First-principles data

formula	case	method	kinetic energy of the H along the normal (at 2.14 fs) [eV]	kinetic energy of the H along the normal (at 4.96 fs) [eV]	kinetic energy of the H along the normal (at 9.24 fs) [eV]	kinetic energy of the H along the normal (at 15.34 fs) [eV]
bare p(2×2) buckled-dimer (100) surface of silicon modified by adding 1.7 HBr per square nanometer	recoil ejection of H from the surface, H atom 0.64 Å below the topmost atom, with 1 H-Si bond to the surface, 3.7 eV recoil along the outward surface normal, 1.18 nm² cell, 0 K, single trajectory	r2SCAN molecular dynamics	2.59	1.15	0.50	0.24